{"compound": "gaseous Br2", "system": "name: bromine", "method": "ωB97X-D3(BJ)", "Hirshfeld charge on each Br atom [e]": 0.00}